Computed values

compound, case, functional, result
"NH3 adsorbed on hydroxylated α-Al2O3(1-102), with 4.1 terminal OH and 4.1 bridging OH per nm²", "coverage 0.82 per nm², intact", r²SCAN+rVV10, "shortest N-Al bond length between adsorbate and surface 1.97 Å; min. d(H···O), H-bond with the adsorbed molecule's N-H as the donor 1.82 Å; largest Δr(N–H) upon adsorption 0.015 Å"
N2H4 adsorbed on bare NiAl(110), "coverage 1.08 per nm², intact", r²SCAN+rVV10, shortest N-Al bond length between adsorbate and surface 2.06 Å; largest Δd(N-N) on adsorption 0.031 Å; largest Δr(N–H) upon adsorption 0.012 Å